DFT results

At the r²SCAN level, an AgAu2Al3O6(310) slab in No. 63 shows a surface energy per unit area of 1.06 J/m². According to r²SCAN, a Pt4Zn(100) slab in No. 87 has a surface energy per unit area of 1.79 J/m². According to r²SCAN, a Mn2Ni3Ga(11-21) slab in No. 194 has a surface energy per unit area of 2.02 J/m². At the r²SCAN level, a Ga16Al15Si2As31(010) slab in No. 8 shows a surface energy per unit area of 1.01 J/m². According to GGA-PBEsol, the (110) surface of Sc4ZrN5 in I4/mmm has a surface energy per unit area of 1.44 J/m². At the GGA-PBEsol level, a ThCr2Si2-type SrCo2Si2(105) slab (NM calculation) shows a surface energy per unit area of 1.47 J/m². According to r²SCAN, a Nb3ReOs(10-11) slab in No. 166 has a surface energy per unit area of 3.14 J/m². According to GGA-PBEsol, a Zr7AgGa2(100) slab in No. 123 has a surface energy per unit area of 1.78 J/m². According to r²SCAN, a Zn2Ti3Ta2O13(101) slab in No. 2 has a surface energy per unit area of 1.06 J/m². According to r²SCAN, a MgB2N2(10-17) slab in No. 166 has a surface energy per unit area of 0.60 J/m². At the r2SCAN+rVV10 level, a Na2Cd(10-12) slab in No. 194 (remark: perhaps lowered by a distortion) shows a surface energy per unit area of 0.21 J/m². At the r²SCAN level, the (100) surface of AlZrF7 in P21/c shows a surface energy per unit area of 0.67 J/m². According to r²SCAN, a MoGa2(311) slab in No. 70 has a surface energy per unit area of 1.57 J/m². At the r²SCAN level, a Sr2GaTaO6(121) slab in No. 87 shows a surface energy per unit area of 1.31 J/m². At the r²SCAN level, a Sc12Ti12Ta8C31(100) slab in No. 221 shows a surface energy per unit area of 1.63 J/m². At the r²SCAN level, the (211) surface of VW in Pm-3m shows a surface energy per unit area of 3.43 J/m².